Computed values

Within BEEF-vdW, a (10-10) film of Y3Rh2Au3 (about 12 Å thick (on the ordered crystal's own axes), with Pd for the outermost Rh) (remark: doubtful) is found to have a N(E) within ~0.2 eV of E_F of 0.602 states/eV per atom.
the yttrium nickel copper arsenide Y2Ni4CuAs3 in P-4m2 was studied in optB88-vdW, where its N(E) within ~0.4 eV of E_F equals 0.566 states/eV per atom.
Within DFT (r2SCAN), the point defect In_Zn (site 4 of 4) in Cd4 Se7 Te1 Zn4 in Pm (on 1 of 8 sublattice sites) is found to have a lattice constant a of 7.369 Å, a cell length b of 4.254 Å, a length of lattice vector c of 14.05 Å, an average of the 4 shortest interatomic distances from the doping site of 2.722 Å and a volumetric strain based on volume per atom of 2.512 %.
Within r²SCAN+rVV10, intermetallic PdNiAuIn2 in P3m1 is found to have a N(E) within ~0.4 eV of E_F of 0.438 states/eV per atom.
Within EAM (force field), Pd5Au in C2/m is found to have a K_0 of 185 GPa.
Within DFT (PBEsol), a (010) slab of C1 Ge1 Si1 Sn1 in Pmm2 (film thickness 5.6 Å) (remark: doubtful) is found to have a vacuum work function of 4.6 eV.
Sb2Te2SeS in P-1 was studied in PBEsol+D3 (remark: doubtful: it includes the strain energy of another functional's geometry), where its enthalpy of formation equals -0.1 eV per atom.
Within HSE12s, a (010) slab of Pb1 S1 Se1 Sn1 in P2_1/m (film thickness 4.2 Å) is found to have a calculated band gap E_g of 1.9 eV.
Within DFT (PBEsol), the point defect Zn_Ni in intermetallic NiCuSn2 in Pmma (on 1 of 8 sublattice sites) is found to have a N(E) within ~0.4 eV of E_F of 0.464 states/eV per atom.
Within TM, an atomically thin sheet of Se1 Ta1 Te1 in P3m1 (2-layer) is found to have a calculated band gap E_g of 0.0 eV.
Within DFT (r2SCAN), the neutral point defect V_Y in intermetallic Y2ZnAl in P4/mmm (relative to the pure elements, supercell of 32 atoms) is found to have a ΔE_f of 2.3 eV.
The neutral point defect Bi_Sr in strontium bismuth zirconium oxide SrBi2ZrO6 in R3 (supercell size: 40 atoms) was studied in DFT (r2SCAN), where its M_tot per cell equals 1 μ_B and its maximum spin magnetic moment on a single atom equals 0.189 μ_B.
The neutral point defect Al_Co in intermetallic CoAl2 in P4/mmm (24-atom cell, Al-rich growth conditions) was studied in hybrid DFT (HSE06) (remark: doubtful: it includes the strain energy of another functional's geometry), where its ΔE_f equals 1.3 eV.
Within SOGGA, a neutral F vacancy (site 5 of 6) in a sheet of CaSb2F12 (30-atom cell, from the pure elements) (remark: doubtful: it includes the strain energy of another functional's geometry) is found to have a ΔE_f of 3.6 eV.
The point defect Se_O in anatase (titanium dioxide) (on 1 of 20 sublattice sites) was studied in r²SCAN+rVV10 (remark: doubtful: it includes the strain energy of another functional's geometry), where its ΔE_sub equals 5.5 eV.
Within hybrid DFT (HSE06), a (100) slab of hafnium cobalt germanide HfCoGe2 in P4/nmm (film thickness 11.3 Å) is found to have a N(E) within ~0.2 eV of E_F of 0.309 states/eV per atom.
Bi1 Ca1 K1 O5 Sr1 in Imm2 was studied in MACE-MPA-0 (machine-learned potential), where its maximum zone-centre vibrational frequency of the computational cell equals 607.6 cm-1.
CdHg3S3Se in P1 was studied in Stillinger-Weber (force field), where its mean atomic volume equals 26 Å^3/atom.
B substituting for S in SO3 in P21/c (1 in 8) was studied in r²SCAN+rVV10, where its M_tot per cell equals 3 μ_B and its maximum spin magnetic moment on a single atom equals 1.074 μ_B.
A neutral Te vacancy (next to 3 Cd and 3 Pb) in Pb2CdSeTe2 in P3m1 (24-atom cell, from the pure elements) was studied in rSCAN (remark: doubtful: it includes the strain energy of another functional's geometry), where its ΔE_f equals 2.1 eV.
Within hybrid DFT (HSE06), the point defect Ca_Mg (site 1 of 2) in cesium magnesium hydride CsMgH3 in R-3m (x_Ca = 8.33%) is found to have a lattice constant a of 6.239 Å, a length of lattice vector c of 22.70 Å, an average of the 6 shortest interatomic distances from the doping site of 2.208 Å and a volumetric strain based on volume per atom of 2.410 %.
A (100) slab of intermetallic Zr2InAl in I4/mmm (film thickness 4.3 Å) was studied in optB88-vdW, where its vacuum work function equals 3.5 eV.
Au1 Br4 Cu1 I2 Rb2 in Fmmm was studied in DFT (PBEsol), where its enthalpy of formation equals -1.0 eV per atom.
A (110) slab of intermetallic MgZrRuRh in F-43m (film thickness 4.5 Å) was studied in HSE03, where its calculated band gap E_g equals 0.0 eV.
Within DFT (r2SCAN), a slab cut parallel to the (100) plane of intermetallic Fe2Pd8Ag (film thickness ~13 Å, plane indexed on the ordered lattice) is found to have a vacuum work function of 4.5 eV.
Within HSE06@PBE, Ba2TlPCl2 in P-6m2 is found to have a calculated widest DOS gap near the Fermi level E_F of 1.276 eV and a calculated gap between the highest occupied and lowest unoccupied levels of 1.276 eV.
A neutral Nb interstitial in Hf3NbS8 in P-3m1 (36-atom cell, from the pure elements) was studied in SOGGA (remark: doubtful: it includes the strain energy of another functional's geometry), where its ΔE_f equals -2.1 eV.
A (101) slab of intermetallic CuInSn in P4_2/mmc (film thickness 14.6 Å) was studied in r²SCAN+SOC, where its vacuum work function equals 4.3 eV.
An atomically thin sheet of bismuth telluride BiTe2 in C2/m (1L nanosheet) was studied in r²SCAN+rVV10, where its E_vac − E_VBM equals 5.1 eV.
intermetallic PtAuSn4 in P4/mmm was studied in DFT (r2SCAN), where its mean atomic volume equals 24 Å^3/atom.
The neutral point defect V_In in intermetallic CaIn2Ga2 in I4/mmm (supercell size: 25 atoms) was studied in r²SCAN+D3(BJ)-ATM, where its N(E) within ~0.4 eV of E_F equals 0.290 states/eV per atom.
Within hybrid DFT (HSE06), a (11-20) slab of intermetallic Hf2Ni3CuAl2 in P3m1 (film thickness 10.2 Å) is found to have a calculated band gap E_g of 0.0 eV.